DFT results

crystal & symmetry & case & functional & result \\
\hline
Fe2NiSn & P4/mmm & in the Ir2NiSn lattice & HISS & electronic density of states near the Fermi level (within about 0.2 eV) 0.341 states/eV per atom; spin polarisation near the Fermi level -29.39 %; maximum site-projected spin moment 3.290 μB \\
LaZn3Al & I4mm & - & LDA & electronic density of states near the Fermi level (within about 0.2 eV) 0.443 states/eV per atom \\
Ti5Nb & Amm2 & - & r2SCAN & electronic density of states near the Fermi level (within about 0.2 eV) 1.184 states/eV per atom \\
CuPtPd4Au2 & I4/mmm & - & r2SCAN & electronic density of states near the Fermi level (within about 0.2 eV) 0.909 states/eV per atom \\